Simulation summary

Calculations on a free-standing (001) film of 6 cation layers cut from tetragonal (P42/nmc) Hf0.5Zr0.5O2 (indexed on a 3.6 × 3.6 × 5.2 Å cell, Hf and Zr in alternate planes, with 1 × (O replaced by NH) on each face per 26 Å² cell) with one-shot HSE06 on r2SCAN+rVV10 orbitals and geometries (remark: not checked against measurements; sensitive to the arrangement of H; the k-mesh can miss a band edge) yield a bulk-referenced electron affinity (average of the two surfaces) of 1.90 eV.
With r2SCAN+rVV10, we obtain for a slab model of the orthorhombic Pca21 ZrO$_{2}$ (101) surface (free-standing, 8 cation layers) (polar axis: c, cell area: 37 Å², positive face: N replaces O, negative face: H⁺ added, 1 of each per cell) (remark: not checked against measurements; sensitive to the arrangement of H; the k-mesh can miss a band edge) an electron affinity χ of the positively poled surface, referenced to the bulk conduction band minimum of 2.09 eV and an electron affinity (EA) based on the bulk conduction band edge, on the face with negative polarisation charge of 1.64 eV.
Calculations on a free-standing (010) film of 6 cation layers cut from polar orthorhombic (Pca21) HfO2 (polar axis c, in-plane lattice relaxed, with areas as cut, bare) with HSE06 on r2SCAN+rVV10 geometries (remark: not checked against measurements; the k-mesh can miss a band edge) yield a bulk-referenced electron affinity (average of the two surfaces) of 2.52 eV.
Calculations on an unsupported (101) slab of rutile TiO$_{2}$ (space group P42/mnm) containing 6 cation layers (2×1 in-plane cell, uptake of 1 NH$_{3}$ per face per 50 Å²) with r2SCAN+rVV10 (remark: not checked against measurements; sensitive to the arrangement of H; the k-mesh can miss a band edge) yield a bulk-referenced electron affinity (average of the two surfaces) of 3.40 eV.